Computed values

ordered Rb0.5K0.5LaTe2 (space group No. 12), (010)-oriented surface, 7.1 Å film | PET-OMat-S (machine-learned potential) | surface energy per unit area 0.4 J m⁻²
half-Heusler titanium cobalt antimonide (space group No. 216), neutral Ti antisite on the Sb site (TiSb), 24-atom cell, from the pure elements | PET-OMat-S (machine-learned potential) | E_form 2.3 eV
ZrMoN2 (space group No. 187), (11-20)-oriented surface, 9.0 Å film | DFT-LDA | work function 3.6 eV
HfTi2N3 (space group No. 71), (001)-oriented surface, 9.2 Å film | DFT (PBEsol) | surface energy per unit area 2.9 J m⁻²
Ta2NbSi6 (space group C222), (001) surface, 6.6 Å film | rev-vdW-DF2 | work function 4.5 eV
ordered Ba0.5Sr0.5Hf0.5Ti0.5O3 (space group No. 47) | LAK (remark: doubtful: it includes the strain energy of another functional's geometry) | enthalpy of mixing ΔH_mix from the P4/mmm end members BaSrTi2O6 and BaSrHf2O6 9.037 meV per atom
molybdenum diarsenide (space group No. 12), (100)-oriented surface, 3.9 Å film | DFT-LDA | DOS near EF (about ±0.2 eV) 0.707 states/eV per atom
HfMoC (space group No. 156) | DFT (PBE) | bulk modulus B0 210 GPa
ordered Hf0.5Zr0.5N (space group No. 123) | r2SCAN meta-GGA | transverse acoustic velocity vT in polycrystalline form 3.940 km s⁻¹ | Debye temperature from elastic wave velocities 572.6 K
ordered Ge0.5Si0.5O2 (space group No. 109), (110)-oriented surface, 6.5 Å film | DFT (PBEsol) | VBM depth below vacuum 8.5 eV
ordered In0.25Al0.5Ga0.25As0.75Sb0.25 (space group No. 8), (010)-oriented surface, 8.3 Å film | DFT-LDA (remark: doubtful: it includes the strain energy of another functional's geometry) | surface energy per unit area 0.7 J m⁻²
BiSb5Te9 (space group Cm) | PBE+D3(BJ) | volume per atom 32 Å3/atom